DFT results

| Formula | Space group | Case | Method | Remark | Mean electron effective mass [electron masses] |
|---|---|---|---|---|---|
| tetragonal PbCaSn2O6 | P4/mmm | - | PBEsol+D3 | - | 0.25 |
| Ruddlesden-Popper Ba2SnO4 | I4/mmm | at p = 3 GPa | TASK | - | 0.45 |
| monoclinic C3H9Br2ITe | C2/c | - | DFT-HSE06 | doubtful | 4.21 |
| orthorhombic CS2 | Pbcn | - | r2SCAN+D3(BJ) | doubtful | 1.38 |
| Hf3S4Se2 | - | sheet | DFT-PBEsol | doubtful | 0.34 |
| SnTeS4 | P-1 | +1% biaxial strain in the (100) plane, other dimensions held | rev-vdW-DF2 | - | 0.57 |
| ZnHgSSe | P3m1 | -4.5% biaxial strain in the (10-10) plane, other dimensions held | DFT-PBEsol | - | 0.06 |
| monoclinic YScGe2O7 | C2 | - | HSEsol | - | 0.46 |